Calculated properties

With PBEsol, we obtain for the Σ57 (445)[1-10] symmetric tilt grain boundary in fcc Ir (remark: the same calculation in r2SCAN missed its lab check) a grain boundary energy of 1.517 J/m².
Calculations on an O atom (bonded to 2 In and 1 Ga; 2.88 Å from the defect) at interstitial H (charge -1; as H on metal; nearest metals Zn at 1.7 Å, In at 1.9 Å, Ga at 2.4 Å, Zn at 3.2 Å and In at 3.3 Å) in In-Ga-Zn oxide (amorphous, 3:1:2 metal atomic ratio) with r2SCAN (remark: such values missed their lab check; a learned potential made the glass; usually not the lowest form at this charge) yield a quadrupole coupling C_Q of ¹⁷O of 4.41 MHz and a field-gradient asymmetry η of 0.55.